Calculated properties

Calculations on phosphorus-site selenium in tetragonal In4PAs2Sb [P-4m2] (1/4 substitution) with rev-vdW-DF2 yield a calculated HOMO-LUMO gap of 0.000 eV.

Calculations on a neutral In vacancy (next to 1 As, 2 P and 1 Sb) in In8P6AsSb [Amm2] (32-atom cell) with DFT-PBEsol yield a calculated HOMO-LUMO gap of 0.000 eV.